Calculated properties

α-Al₂O₃ (0001) (hydroxylated, bridging OH: 15.3 nm⁻²), F atom (in F4HMoO; bonded to Mo) of the adsorbed product of the step O-MoF5* + H2O → O-MoF4(OH)* + HF (earlier: MoF6 binds at O-H and loses F as HF), areal coverage of 0.73 per square nanometer by PBEsol ΔSCF on r2SCAN+rVV10 geometries (remark: its lab check passed, but had no case like this; the product may have lower forms; less sure, as electrons probably drifted into a level that the hole pulls down) => F 1s core ionization energy (relative to the vacuum level of the surface with no adsorbate, calibrated using one experimental peak) 688.73 eV